Compound & System & Theory & Remark & Result \\
\hline
α-cristobalite SiO$_{2}$(101) with a single-silanol density of 4.9 nm⁻² & band of the O-H stretch of weakly hydrogen-bonded OH bonded to Si (the lower in wavenumber of 2 such; 4 modes per cell) at the reacting site before the step O-H* + HfCp2Cl2 → O-Hf(C5H5)2Cl* + HCl, A$_{cell}$ = 1.6 nm² & r2SCAN+rVV10 & - & mean length of the stretching bonds 0.968 Å; Cartesian force constant between the bond's two atoms (along the bond) 47.1 eV/Å²; hydrogen-bond length from H to O 2.30 Å \\
NH$_{2}$/NH-terminated β-Si$_{3}$N$_{4}$(0001) (6.0 NH$_{2}$ nm⁻², 6.0 NH nm⁻²) & band of the symmetric Si-N stretch of N bonded to Hf and two Si (one mode per cell) at the reacting site after the step N-HfCl(NH2)2* + NH3 → N-Hf(NH2)3* + HCl (earlier: HfCl4 binds at N-H and loses Cl as HCl, then NH3 replaces the grafted group's Cl with NH2, releasing HCl (twice)), A$_{cell}$ = 1.5 nm² & rev-vdW-DF2 & the product may have lower forms & mean length of the stretching bonds 1.704 Å \\